Computed values

compound & symmetry & theory & ρλ perpendicular to the c-axis [10⁻¹⁶ Ω m²] & ρ × λ parallel to the c axis [10⁻¹⁶ Ω m²] & VRH Poisson's ratio & speed of sound (longitudinal, polycrystalline) [km/s] & aggregate shear-wave velocity V_S [km/s] & Debye temperature Θ_D from the average sound velocity [K] \\
\hline
BaAuSn & P63/mmc & DFT (PBEsol) & 11.63 & 41.20 & 0.343 & 2.922 & 1.429 & 152.4 \\